ordered Mg0.75Cd0.25O (Pmmm, orthorhombic) was studied in DD-r2SCANH, where its computed E_gap equals 4.7 eV.

Within DFT (LDA), Ge3 In4 Pb1 Te4 (Pm, monoclinic) is found to have a computed E_gap of 0.0 eV.

Al1 Ga3 La4 O12 (P-1, triclinic) was studied in B1WC, where its computed E_gap equals 5.6 eV.

Al1 Se4 W1 (Pmmm, orthorhombic) was studied in DFT (LDA), where its computed E_gap equals 0.0 eV.